DFT results

rhombohedral lanthanum aluminum oxide (No. 167), Er on the Al site (ErAl), Δμ_Er = 0 eV, Δμ_Al = 0 eV, relative to the elemental phases by r2SCAN with HSE06 band edges + a polaron self-interaction correction (remark: the guest's 4f shell is frozen; not checked against measurements) → defect formation energy of the +1 charge state for E_F at the valence band edge 1.12 eV
bulk GaP (F-43m) in which 3.12% of the phosphorus sites are occupied by tellurium (impurity density 7.7×10²⁰ cm⁻³), periodically repeated neutral dopants, lattice constants fixed at the undoped r2SCAN values, no SOC by HSE06 on r2SCAN geometries (remark: not checked against measurements) → rms electron–defect scattering matrix element of the dopant multiplied by supercell volume Ω, for q = 1.15 Å⁻¹ at 0.03 eV from the conduction band edge 110 eV Å³